NaCd4O4 in No. 87 | DFT-PBEsol | density 6.86 g cm⁻³ | E_hull (compound itself excluded from the hull) 69 meV per atom | D(E_F) 0.15 per eV per atom
CdGa18P18S in No. 146, no spin | r²SCANh | density 4.19 g cm⁻³
YSn2 in No. 63 | rev-vdW-DF2 | density 6.95 g cm⁻³ | E_hull (compound itself excluded from the hull) -16 meV per atom | D(E_F) 0.44 per eV per atom
MgTi2Ge2O9 in No. 15 | DFT-r2SCAN | density 4.91 g cm⁻³ | E_hull (compound itself excluded from the hull) 63 meV per atom | atomisation energy per atom 5.74 eV per atom
Li4Ba3As4 in No. 71 | DFT-r2SCAN | density 4.58 g cm⁻³ | E_hull (compound itself excluded from the hull) -3 meV per atom | atomisation energy per atom 3.29 eV per atom
La2NiZnP4 in No. 122 | DFT-r2SCAN | density 5.64 g cm⁻³ | atomisation energy per atom 4.46 eV per atom | D(E_F) 0.229 per eV per atom
Hg2TaNbH2S4 in No. 187 | r²SCAN+rVV10 | density 7.59 g cm⁻³ | E_hull (compound itself excluded from the hull) 20 meV per atom | atomisation energy per atom 4.14 eV per atom
Sr6YGa(BO3)6 in No. 148 | DFT-r2SCAN | density 4.40 g cm⁻³ | E_hull (compound itself excluded from the hull) -16 meV per atom | atomisation energy per atom 6.36 eV per atom
Hg2Zn3Se3 in No. 25 | r²SCAN+rVV10 | density 7.28 g cm⁻³ | E_hull (compound itself excluded from the hull) 62 meV per atom | atomisation energy per atom 2.39 eV per atom | D(E_F) 0.06 per eV per atom
Ba3Sr3Ag4Te14 in P63/m | r²SCAN+rVV10 | density 5.97 g cm⁻³ | E_hull (compound itself excluded from the hull) 28 meV per atom | atomisation energy per atom 3.56 eV per atom
Ba2Pb in No. 12 | DFT-HSE06 | density 6.09 g cm⁻³ | E_hull (compound itself excluded from the hull) 44 meV per atom
Pd2H3 in No. 43 | DFT-r2SCAN | density 8.67 g cm⁻³ | E_hull (compound itself excluded from the hull) 78 meV per atom | atomisation energy per atom 3.05 eV per atom | D(E_F) 0.20 per eV per atom
Ga2Ge2S7 in No. 44 | r²SCAN+rVV10 | density 3.52 g cm⁻³ | E_hull (compound itself excluded from the hull) 19 meV per atom | atomisation energy per atom 3.82 eV per atom
CdO in No. 225 | r²SCAN+rVV10 | density 8.28 g cm⁻³ | E_hull (compound itself excluded from the hull) -347 meV per atom | atomisation energy per atom 3.40 eV per atom; vs experiment: density 8.15 g/cm³ (293 K, crystalline), cohesive energy 148 kcal/mol
CuNi3O4 in No. 12 | r²SCAN+U+rVV10 | density 6.84 g cm⁻³ | E_hull (compound itself excluded from the hull) 15 meV per atom
YThB5 in No. 7 | DFT-r2SCAN | density 6.77 g cm⁻³ | atomisation energy per atom 6.46 eV per atom | D(E_F) 0.29 per eV per atom
Sc2In2Te3Se in No. 166 | DFT-r2SCAN | density 5.46 g cm⁻³ | E_hull (compound itself excluded from the hull) 67 meV per atom | atomisation energy per atom 3.84 eV per atom | D(E_F) 0.05 per eV per atom
Ag2CdSiTe4 in No. 121 | r²SCAN+rVV10 | density 5.81 g cm⁻³ | E_hull (compound itself excluded from the hull) 13 meV per atom | atomisation energy per atom 2.99 eV per atom
AlSF in No. 119 | DFT-r2SCAN | density 2.65 g cm⁻³ | E_hull (compound itself excluded from the hull) 56 meV per atom | atomisation energy per atom 4.83 eV per atom
LuVRu2 in No. 225 | DFT-HSE06 | density 11.39 g cm⁻³ | E_hull (compound itself excluded from the hull) 132 meV per atom
AgBiTe2 in No. 160 | DFT-r2SCAN | density 7.09 g cm⁻³ | E_hull (compound itself excluded from the hull) 38 meV per atom; vs experiment: AgBiTe2 (room-temperature phase, hexagonal): density 8.3 g/cm³ (298 K, not thermodynamically stable, X-ray)
ZnSnO2F2 in No. 47 | DFT-r2SCAN | density 5.90 g cm⁻³ | E_hull (compound itself excluded from the hull) 60 meV per atom | atomisation energy per atom 4.20 eV per atom
(NO)(B2F7) in No. 4 | r²SCAN+rVV10 | density 2.27 g cm⁻³ | E_hull (compound itself excluded from the hull) 9 meV per atom | atomisation energy per atom 4.81 eV per atom
Pt6SbAsTe2 in No. 11 | r²SCAN+D4 | density 13.38 g cm⁻³ | E_hull (compound itself excluded from the hull) 47 meV per atom | D(E_F) 0.35 per eV per atom